Within r2SCAN, TlH₂PO₃ in Pna2₁, No. 33 is found to have a mean on-site force constant Φ_ii of Tl of 39 N/m, a mean on-site force constant Φ_ii of H of 171 N/m, a mean on-site force constant Φ_ii of P of 962 N/m and a mean on-site force constant Φ_ii of O of 360 N/m.

Mg2NiCr3S8 in R-3m was studied in r2SCAN, where its mean on-site force constant Φ_ii of Mg equals 111 N/m, its mean on-site force constant Φ_ii of Ni equals 160 N/m, its mean on-site force constant Φ_ii of Cr equals 193 N/m and its mean on-site force constant Φ_ii of S equals 138 N/m.

Within r2SCAN, LiSmEu₂O₄ in Pnma, No. 62 is found to have a mean on-site force constant Φ_ii of Li of 104 N/m, a mean on-site force constant Φ_ii of Sm of 220 N/m, a mean on-site force constant Φ_ii of Eu of 112 N/m and a mean on-site force constant Φ_ii of O of 111 N/m.

Within r2SCAN, Rb2PtF6 in P-3m1 is found to have a mean on-site force constant Φ_ii of Rb of 36 N/m, a mean on-site force constant Φ_ii of Pt of 858 N/m and a mean on-site force constant Φ_ii of F of 143 N/m.

Pd₄Se in P4̄2₁c, No. 114 was studied in r2SCAN, where its mean on-site force constant Φ_ii of Pd equals 100 N/m and its mean on-site force constant Φ_ii of Se equals 155 N/m.

CuAl₅Se₈ in C2, No. 5 was studied in r2SCAN, where its mean on-site force constant Φ_ii of Cu equals 62 N/m, its mean on-site force constant Φ_ii of Al equals 168 N/m and its mean on-site force constant Φ_ii of Se equals 139 N/m.

Within r2SCAN, V3Al in Pm-3n is found to have a mean on-site force constant Φ_ii of V of 120 N/m and a mean on-site force constant Φ_ii of Al of 161 N/m.

Within r2SCAN, La₄Pb₃ in I4̄3d, No. 220 is found to have a mean on-site force constant Φ_ii of La of 68 N/m and a mean on-site force constant Φ_ii of Pb of 72 N/m.

La₃CuSiS₇ in P6₃, No. 173 was studied in r2SCAN, where its mean on-site force constant Φ_ii of La equals 116 N/m, its mean on-site force constant Φ_ii of Cu equals 99 N/m, its mean on-site force constant Φ_ii of Si equals 305 N/m and its mean on-site force constant Φ_ii of S equals 128 N/m.

Within r2SCAN+U, RbMnF₄·H₂O in C2/c, No. 15 is found to have a mean on-site force constant Φ_ii of Rb of 37 N/m, a mean on-site force constant Φ_ii of Mn of 414 N/m, a mean on-site force constant Φ_ii of O of 581 N/m, a mean on-site force constant Φ_ii of H of 275 N/m and a mean on-site force constant Φ_ii of F of 114 N/m.

tetragonal CsAuBr₃ perovskite was studied in r2SCAN+rVV10, where its mean on-site force constant Φ_ii of Cs equals 16 N/m, its mean on-site force constant Φ_ii of Au equals 164 N/m and its mean on-site force constant Φ_ii of Br equals 65 N/m.

α-Ca was studied in r2SCAN, where its mean on-site force constant Φ_ii of Ca equals 33 N/m.